DFT results

Within DFT (PBEsol), orthorhombic zirconium cobalt nickel silicide (Zr2CoNiSi2) (Pmc21, No. 26) is found to have a formation energy of -0.95 eV atom⁻¹. Within r2SCAN meta-GGA, a neutral Nb-on-Zr antisite defect (Nb_Zr) (site 1 of 2) in rhombohedral zirconium titanium niobium nitride (Zr2Ti2NbN5) (R3m, No. 160) (40-atom cell, from the pure elements) is found to have a formation energy E_f of 1.30 eV. Within HISS, a Mn dopant on a Cu site (Mn_Cu) in tetragonal copper zirconium phosphide (CuZrP2) (P4/nmm, No. 129) (1 in 8) is found to have an electronic density of states near the Fermi level (within about 0.4 eV) of 0.228 states/eV per atom, a spin polarisation near the Fermi level of -9.39 %, a net magnetic moment of the simulation cell (spin only) of 3.639 Bohr magnetons and a maximum site-projected spin moment of 3.978 Bohr magnetons. A neutral Cu-on-Ti antisite (next to 4 Cu and 8 Ti) in Ti3Cu (P4/mmm) (32-atom cell) was studied in r2SCAN meta-GGA, where its average displacement of first-nearest-neighbor atoms away from the defect site equals -0.024 angstrom and its largest host-atom relaxation distance equals 0.091 angstrom. The (100) surface of tetragonal Sc-Pt-In compound ScPtIn2 (I4/mmm, No. 139) (4.5 Å film) was studied in SevenNet-0 (machine-learned potential), where its surface energy σ equals 0.81 J m-2. Within HSE06 hybrid DFT, a Li dopant on a Si site (Li_Si) in trigonal tantalum silicide (TaSi2) (P3212, No. 153) (1 in 18) is found to have an electronic density of states near the Fermi level (within about 0.4 eV) of 0.218 states/eV per atom. Within DFT-LDA, a Cd dopant on a Hg site (Cd_Hg) in tetragonal silver mercury indium telluride (AgHg2InTe4) (I-42m, No. 121) (1 in 8) (remark: doubtful: it includes the strain energy of another functional's geometry) is found to have a ΔE_sub of -0.42 eV. A Pb dopant on a Ga site (Pb_Ga) in hexagonal La-Cu-Ga compound LaCu2Ga3 (P6/mmm, No. 191) (1 in 18) was studied in DFT (PBEsol), where its ΔE_sub equals 1.23 eV. A Ga dopant on an In site (Ga_In) (site 2 of 3) in monoclinic ordered In0.6Al0.4P0.2Sb0.8 (Cm, No. 8) (1 in 9) was studied in SevenNet-l3i5 (machine-learned potential), where its ΔE_sub equals -0.08 eV. Within r2SCAN meta-GGA, the (110) surface of Ti5MoZn4 (P4/mmm) (6.7 Å film) is found to have a theoretical bandgap of 0.00 eV. Within rVV10, a two-dimensional (2D) nanosheet of monoclinic ordered Hf0.6Ti0.4S0.4Se1.6 (C2/m, No. 12) (2 layers) is found to have an ionization energy of 5.56 eV. An O dopant on a F site (O_F) in rhombohedral barium lead fluoride (BaPbF6) (R-3m, No. 166) (8.33% O) was studied in HSE06 hybrid DFT, where its a-axis length equals 7.695 angstrom, its unit-cell parameter c equals 7.714 angstrom, its average distance from the impurity site to its closest neighbour equals 2.108 angstrom and its per-atom volume change ΔV/V_0 equals 0.981 %. Within PBEsol+D3, trigonal lithium strontium copper fluoride (LiSrCuF6) (P312, No. 149) is found to have a maximum site-projected spin moment of 1.036 Bohr magnetons. Within r²SCAN+SOC, tetragonal Zr-Nb-Zn compound Zr4NbZn5 (P4/mmm, No. 123) (remark: doubtful: it includes the strain energy of another functional's geometry) is found to have a formation energy of -0.24 eV atom⁻¹. The (010) surface of monoclinic strontium manganese fluoride (SrMn2F6) (C2/m, No. 12) (4.1 Å film) was studied in r²SCAN+rVV10 (remark: not the ground state), where its ionization energy equals 5.30 eV. A neutral Pt vacancy (13-fold site) in BaSrPt8B2 (P6/mmm) (36-atom cell) was studied in r2SCAN meta-GGA, where its electronic density of states near the Fermi level (within about 0.4 eV) equals 0.464 states/eV per atom.